Computed values

orthorhombic Na2AuAs (sodium gold arsenide) (Cmcm) (temperature: 600, bands: hse06, carriers: electrons, doping: 19) was studied in AMSET without the carriers' screening of phonons (r²SCAN's bands fitted to HSE06's, with spin-orbit coupling), where its μ_e (AMSET, 600 K) equals 109 cm2/V·s, its AMSET electron mobility along the second-best axis at 600 K equals 40 cm2/V·s, its fraction of electron scattering due to polar phonons in the pure crystal at 600 K equals 97 %, its polar optical phonon scattering rate of electrons in the pure crystal at 600 K equals 76.1 per ps, its AMSET carrier mobility at an n-type doping level of 10¹⁹ cm⁻³ and T = 600 K equals 96 cm2/V·s and its electrical conductivity at an electron concentration of 10¹⁹ cm⁻³ and 600 K (AMSET) equals 154 S/cm.
Within AMSET without the carriers' screening of phonons (r²SCAN's bands fitted to HSE06's, with spin-orbit coupling), tetragonal ordered Hg0.4Cd0.4Zn0.2Te (I-4m2) is found to have a μ_e (AMSET, 600 K) of 441 cm2/V·s, an AMSET-calculated power factor (PF) at 600 K, maximised over electron concentration of 4.3 μW/(cm K²), an AMSET thermopower at n = 10¹⁹ cm⁻³ and T = 600 K of -94 μV K⁻¹, a zT_max (n-type, 600 K, assumed κ_lat) of 0.22, an AMSET electron mobility along the second-best axis at 600 K of 464 cm2/V·s and a polar optical phonon scattering rate of electrons in the pure crystal at 600 K of 47.8 per ps.
orthorhombic HgS (mercury sulfide) (Pnma) (temperature: 600, carriers: electrons, doping: 19) was studied in AMSET, without screening, in r²SCAN with spin-orbit coupling, where its μ_e (AMSET, 600 K) equals 12 cm2/V·s, its AMSET thermopower at n = 10¹⁹ cm⁻³ and T = 600 K equals -426 μV K⁻¹ and its AMSET-calculated power factor (PF) at 600 K, maximised over electron concentration equals 12.0 μW/(cm K²).
Within AMSET without the carriers' screening of phonons (r²SCAN's bands fitted to HSE06's, with spin-orbit coupling), tetragonal ordered TlIn0.5Ga0.5Te2 (I-42m) (temperature: 600, bands: hse06, carriers: electrons, doping: 19) is found to have a μ_e (AMSET, 600 K) of 21 cm2/V·s, an AMSET electron mobility along the second-best axis at 600 K of 19 cm2/V·s, a fraction of electron scattering due to polar phonons in the pure crystal at 600 K of 96 %, a polar optical phonon scattering rate of electrons in the pure crystal at 600 K of 183.7 per ps, an AMSET carrier mobility at an n-type doping level of 10¹⁹ cm⁻³ and T = 600 K of 20 cm2/V·s and an electrical conductivity at an electron concentration of 10¹⁹ cm⁻³ and 600 K (AMSET) of 33 S/cm.
Within AMSET without the carriers' screening of phonons (r²SCAN's bands fitted to HSE06's, with spin-orbit coupling), monoclinic CsInSb4 (cesium indium antimonide) (C2) (temperature: 600, bands: hse06, carriers: electrons, doping: 19) is found to have a μ_e (AMSET, 600 K) of 42 cm2/V·s, an AMSET electron mobility along the second-best axis at 600 K of 37 cm2/V·s, a fraction of electron scattering due to polar phonons in the pure crystal at 600 K of 88 %, a polar optical phonon scattering rate of electrons in the pure crystal at 600 K of 84.3 per ps, an AMSET carrier mobility at an n-type doping level of 10¹⁹ cm⁻³ and T = 600 K of 34 cm2/V·s and an electrical conductivity at an electron concentration of 10¹⁹ cm⁻³ and 600 K (AMSET) of 55 S/cm.
Within AMSET without the carriers' screening of phonons (r²SCAN's bands fitted to HSE06's, with spin-orbit coupling), rhombohedral Cu3Au3Ta2Te8 (copper gold tantalum telluride) (R3m) (temperature: 600, bands: hse06, carriers: electrons, doping: 19) is found to have a μ_e (AMSET, 600 K) of 15 cm2/V·s, an AMSET electron mobility along the second-best axis at 600 K of 14 cm2/V·s, a fraction of electron scattering due to polar phonons in the pure crystal at 600 K of 78 %, a polar optical phonon scattering rate of electrons in the pure crystal at 600 K of 48.4 per ps, an AMSET carrier mobility at an n-type doping level of 10¹⁹ cm⁻³ and T = 600 K of 10 cm2/V·s and an electrical conductivity at an electron concentration of 10¹⁹ cm⁻³ and 600 K (AMSET) of 16 S/cm.
monoclinic ordered Mg0.5Hg0.5As4 (P21) (temperature: 600, bands: hse06, carriers: electrons, doping: 19) was studied in AMSET without the carriers' screening of phonons (r²SCAN's bands fitted to HSE06's, with spin-orbit coupling), where its μ_e (AMSET, 600 K) equals 100 cm2/V·s, its AMSET electron mobility along the second-best axis at 600 K equals 95 cm2/V·s, its fraction of electron scattering due to polar phonons in the pure crystal at 600 K equals 94 %, its polar optical phonon scattering rate of electrons in the pure crystal at 600 K equals 60.8 per ps, its AMSET carrier mobility at an n-type doping level of 10¹⁹ cm⁻³ and T = 600 K equals 87 cm2/V·s and its electrical conductivity at an electron concentration of 10¹⁹ cm⁻³ and 600 K (AMSET) equals 140 S/cm.
monoclinic ordered Cs0.5K0.5InSb4 (C2) was studied in AMSET without the carriers' screening of phonons (r²SCAN's bands fitted to HSE06's, with spin-orbit coupling), where its μ_e (AMSET, 600 K) equals 37 cm2/V·s, its AMSET thermopower at n = 10¹⁹ cm⁻³ and T = 600 K equals -455 μV K⁻¹, its AMSET electron mobility along the second-best axis at 600 K equals 33 cm2/V·s, its polar optical phonon scattering rate of electrons in the pure crystal at 600 K equals 78.0 per ps, its fraction of electron scattering due to polar phonons in the pure crystal at 600 K equals 84 % and its electrical conductivity at an electron concentration of 10¹⁹ cm⁻³ and 600 K (AMSET) equals 48 S/cm.
Within AMSET without the carriers' screening of phonons (r²SCAN's bands fitted to HSE06's, with spin-orbit coupling), BaCu2GeSe4 (P3121) is found to have a μ_e (AMSET, 600 K) of 31 cm2/V·s, an AMSET-calculated power factor (PF) at 600 K, maximised over electron concentration of 10.7 μW/(cm K²), an AMSET thermopower at n = 10¹⁹ cm⁻³ and T = 600 K of -359 μV K⁻¹, a zT_max (n-type, 600 K, assumed κ_lat) of 0.50, an AMSET electron mobility along the second-best axis at 600 K of 33 cm2/V·s and a polar optical phonon scattering rate of electrons in the pure crystal at 600 K of 93.6 per ps.
Within AMSET without the carriers' screening of phonons (r²SCAN's bands fitted to HSE06's, with spin-orbit coupling), Pb2SnGeTe4 (Cm) (temperature: 600, bands: hse06, carriers: electrons, doping: 19) is found to have a μ_e (AMSET, 600 K) of 211 cm2/V·s, an AMSET electron mobility along the second-best axis at 600 K of 179 cm2/V·s, a fraction of electron scattering due to polar phonons in the pure crystal at 600 K of 84 %, a polar optical phonon scattering rate of electrons in the pure crystal at 600 K of 47.6 per ps, an AMSET carrier mobility at an n-type doping level of 10¹⁹ cm⁻³ and T = 600 K of 191 cm2/V·s and an electrical conductivity at an electron concentration of 10¹⁹ cm⁻³ and 600 K (AMSET) of 307 S/cm.
Within AMSET without the carriers' screening of phonons (r²SCAN's bands fitted to HSE06's, with spin-orbit coupling), LiSrBi (Pnma) (temperature: 600, bands: hse06, carriers: electrons, doping: 19) is found to have a μ_e (AMSET, 600 K) of 24 cm2/V·s, an AMSET electron mobility along the second-best axis at 600 K of 14 cm2/V·s, a fraction of electron scattering due to polar phonons in the pure crystal at 600 K of 96 %, a polar optical phonon scattering rate of electrons in the pure crystal at 600 K of 154.6 per ps, an AMSET carrier mobility at an n-type doping level of 10¹⁹ cm⁻³ and T = 600 K of 23 cm2/V·s and an electrical conductivity at an electron concentration of 10¹⁹ cm⁻³ and 600 K (AMSET) of 36 S/cm.
Within AMSET without the carriers' screening of phonons (r²SCAN's bands fitted to HSE06's, with spin-orbit coupling), trigonal MgZn2P2 (magnesium zinc phosphide) (P-3m1) (temperature: 600, bands: hse06, carriers: electrons, doping: 19) is found to have a μ_e (AMSET, 600 K) of 74 cm2/V·s, an AMSET electron mobility along the second-best axis at 600 K of 75 cm2/V·s, a fraction of electron scattering due to polar phonons in the pure crystal at 600 K of 95 %, a polar optical phonon scattering rate of electrons in the pure crystal at 600 K of 91.8 per ps, an AMSET carrier mobility at an n-type doping level of 10¹⁹ cm⁻³ and T = 600 K of 67 cm2/V·s and an electrical conductivity at an electron concentration of 10¹⁹ cm⁻³ and 600 K (AMSET) of 107 S/cm.
Within AMSET without the carriers' screening of phonons (r²SCAN's bands fitted to HSE06's, with spin-orbit coupling), Hg3ZnS4 (I-42m) (temperature: 600, bands: hse06, carriers: electrons, doping: 19) is found to have a μ_e (AMSET, 600 K) of 136 cm2/V·s, an AMSET electron mobility along the second-best axis at 600 K of 135 cm2/V·s, a fraction of electron scattering due to polar phonons in the pure crystal at 600 K of 96 %, a polar optical phonon scattering rate of electrons in the pure crystal at 600 K of 99.6 per ps, an AMSET carrier mobility at an n-type doping level of 10¹⁹ cm⁻³ and T = 600 K of 109 cm2/V·s and an electrical conductivity at an electron concentration of 10¹⁹ cm⁻³ and 600 K (AMSET) of 174 S/cm.
Li5SrMgBi2Sb (R3m) (temperature: 600, bands: hse06, carriers: electrons, doping: 19) was studied in AMSET without the carriers' screening of phonons (r²SCAN's bands fitted to HSE06's, with spin-orbit coupling), where its μ_e (AMSET, 600 K) equals 25 cm2/V·s, its AMSET electron mobility along the second-best axis at 600 K equals 36 cm2/V·s, its fraction of electron scattering due to polar phonons in the pure crystal at 600 K equals 91 %, its polar optical phonon scattering rate of electrons in the pure crystal at 600 K equals 139.9 per ps, its AMSET carrier mobility at an n-type doping level of 10¹⁹ cm⁻³ and T = 600 K equals 24 cm2/V·s and its electrical conductivity at an electron concentration of 10¹⁹ cm⁻³ and 600 K (AMSET) equals 38 S/cm.
Within AMSET without the carriers' screening of phonons (r²SCAN's bands fitted to HSE06's, with spin-orbit coupling), CaLa2CeN4 (C2/m) (temperature: 600, bands: hse06, carriers: electrons, doping: 19) is found to have a μ_e (AMSET, 600 K) of 20 cm2/V·s, an AMSET electron mobility along the second-best axis at 600 K of 19 cm2/V·s, a fraction of electron scattering due to polar phonons in the pure crystal at 600 K of 97 %, a polar optical phonon scattering rate of electrons in the pure crystal at 600 K of 169.7 per ps, an AMSET carrier mobility at an n-type doping level of 10¹⁹ cm⁻³ and T = 600 K of 19 cm2/V·s and an electrical conductivity at an electron concentration of 10¹⁹ cm⁻³ and 600 K (AMSET) of 31 S/cm.
Within AMSET without the carriers' screening of phonons (r²SCAN's bands fitted to HSE06's, with spin-orbit coupling), SnGeS2 (P21/m) (temperature: 600, bands: hse06, carriers: electrons, doping: 19) is found to have a μ_e (AMSET, 600 K) of 40 cm2/V·s, an AMSET electron mobility along the second-best axis at 600 K of 45 cm2/V·s, a fraction of electron scattering due to polar phonons in the pure crystal at 600 K of 95 %, a polar optical phonon scattering rate of electrons in the pure crystal at 600 K of 98.8 per ps, an AMSET carrier mobility at an n-type doping level of 10¹⁹ cm⁻³ and T = 600 K of 37 cm2/V·s and an electrical conductivity at an electron concentration of 10¹⁹ cm⁻³ and 600 K (AMSET) of 59 S/cm.
Within AMSET without the carriers' screening of phonons (r²SCAN's bands fitted to HSE06's, with spin-orbit coupling), orthorhombic BaZrTe3 (barium zirconium telluride) (Pnma) (temperature: 600, bands: hse06, carriers: electrons, doping: 19) is found to have a μ_e (AMSET, 600 K) of 35 cm2/V·s, an AMSET electron mobility along the second-best axis at 600 K of 31 cm2/V·s, a fraction of electron scattering due to polar phonons in the pure crystal at 600 K of 98 %, a polar optical phonon scattering rate of electrons in the pure crystal at 600 K of 166.7 per ps, an AMSET carrier mobility at an n-type doping level of 10¹⁹ cm⁻³ and T = 600 K of 35 cm2/V·s and an electrical conductivity at an electron concentration of 10¹⁹ cm⁻³ and 600 K (AMSET) of 60 S/cm.
CsAu (Fm-3m) (temperature: 600, bands: hse06, carriers: electrons, doping: 19) was studied in AMSET without the carriers' screening of phonons (r²SCAN's bands fitted to HSE06's, with spin-orbit coupling), where its μ_e (AMSET, 600 K) equals 15 cm2/V·s, its AMSET electron mobility along the second-best axis at 600 K equals 15 cm2/V·s, its fraction of electron scattering due to polar phonons in the pure crystal at 600 K equals 98 %, its polar optical phonon scattering rate of electrons in the pure crystal at 600 K equals 334.6 per ps, its AMSET carrier mobility at an n-type doping level of 10¹⁹ cm⁻³ and T = 600 K equals 13 cm2/V·s and its electrical conductivity at an electron concentration of 10¹⁹ cm⁻³ and 600 K (AMSET) equals 21 S/cm.
orthorhombic AgHgInSe3 (silver mercury indium selenide) (C2221) (temperature: 600, bands: hse06, carriers: electrons, doping: 19) was studied in AMSET without the carriers' screening of phonons (r²SCAN's bands fitted to HSE06's, with spin-orbit coupling), where its μ_e (AMSET, 600 K) equals 100 cm2/V·s, its AMSET electron mobility along the second-best axis at 600 K equals 107 cm2/V·s, its fraction of electron scattering due to polar phonons in the pure crystal at 600 K equals 98 %, its polar optical phonon scattering rate of electrons in the pure crystal at 600 K equals 106.5 per ps, its AMSET carrier mobility at an n-type doping level of 10¹⁹ cm⁻³ and T = 600 K equals 86 cm2/V·s and its electrical conductivity at an electron concentration of 10¹⁹ cm⁻³ and 600 K (AMSET) equals 137 S/cm.
Within AMSET without the carriers' screening of phonons (r²SCAN's bands fitted to HSE06's, with spin-orbit coupling), rhombohedral KTl6In7S14 (potassium thallium indium sulfide) (R-3) (temperature: 600, bands: hse06, carriers: electrons, doping: 19) is found to have a μ_e (AMSET, 600 K) of 19 cm2/V·s, an AMSET electron mobility along the second-best axis at 600 K of 16 cm2/V·s, a fraction of electron scattering due to polar phonons in the pure crystal at 600 K of 97 %, a polar optical phonon scattering rate of electrons in the pure crystal at 600 K of 229.9 per ps, an AMSET carrier mobility at an n-type doping level of 10¹⁹ cm⁻³ and T = 600 K of 18 cm2/V·s and an electrical conductivity at an electron concentration of 10¹⁹ cm⁻³ and 600 K (AMSET) of 30 S/cm.
Within AMSET without the carriers' screening of phonons (r²SCAN's bands fitted to HSE06's, with spin-orbit coupling), Rb2PtSe2 (Immm) (temperature: 600, bands: hse06, carriers: electrons, doping: 19) is found to have a μ_e (AMSET, 600 K) of 7 cm2/V·s, an AMSET electron mobility along the second-best axis at 600 K of 7 cm2/V·s, a fraction of electron scattering due to polar phonons in the pure crystal at 600 K of 97 %, a polar optical phonon scattering rate of electrons in the pure crystal at 600 K of 371.8 per ps, an AMSET carrier mobility at an n-type doping level of 10¹⁹ cm⁻³ and T = 600 K of 6 cm2/V·s and an electrical conductivity at an electron concentration of 10¹⁹ cm⁻³ and 600 K (AMSET) of 10 S/cm.
Within AMSET without the carriers' screening of phonons (r²SCAN's bands fitted to HSE06's, with spin-orbit coupling), rhombohedral Sn2LaPbKTe5 (R3m) (temperature: 600, bands: hse06, carriers: electrons, doping: 19) is found to have a μ_e (AMSET, 600 K) of 19 cm2/V·s, an AMSET electron mobility along the second-best axis at 600 K of 28 cm2/V·s, a fraction of electron scattering due to polar phonons in the pure crystal at 600 K of 93 %, a polar optical phonon scattering rate of electrons in the pure crystal at 600 K of 176.1 per ps, an AMSET carrier mobility at an n-type doping level of 10¹⁹ cm⁻³ and T = 600 K of 18 cm2/V·s and an electrical conductivity at an electron concentration of 10¹⁹ cm⁻³ and 600 K (AMSET) of 29 S/cm.
Within AMSET without the carriers' screening of phonons (r²SCAN's bands fitted to HSE06's, with spin-orbit coupling), Cu2MgGeTe4 (I-42m) (temperature: 600, bands: hse06, carriers: electrons, doping: 19) is found to have a μ_e (AMSET, 600 K) of 155 cm2/V·s, an AMSET electron mobility along the second-best axis at 600 K of 167 cm2/V·s, a fraction of electron scattering due to polar phonons in the pure crystal at 600 K of 78 %, a polar optical phonon scattering rate of electrons in the pure crystal at 600 K of 22.7 per ps, an AMSET carrier mobility at an n-type doping level of 10¹⁹ cm⁻³ and T = 600 K of 101 cm2/V·s and an electrical conductivity at an electron concentration of 10¹⁹ cm⁻³ and 600 K (AMSET) of 162 S/cm.
trigonal KSnSb (potassium tin antimonide) (P3m1) (temperature: 600, bands: hse06, carriers: electrons, doping: 19) was studied in AMSET without the carriers' screening of phonons (r²SCAN's bands fitted to HSE06's, with spin-orbit coupling), where its μ_e (AMSET, 600 K) equals 131 cm2/V·s, its AMSET electron mobility along the second-best axis at 600 K equals 155 cm2/V·s, its fraction of electron scattering due to polar phonons in the pure crystal at 600 K equals 84 %, its polar optical phonon scattering rate of electrons in the pure crystal at 600 K equals 52.0 per ps, its AMSET carrier mobility at an n-type doping level of 10¹⁹ cm⁻³ and T = 600 K equals 106 cm2/V·s and its electrical conductivity at an electron concentration of 10¹⁹ cm⁻³ and 600 K (AMSET) equals 169 S/cm.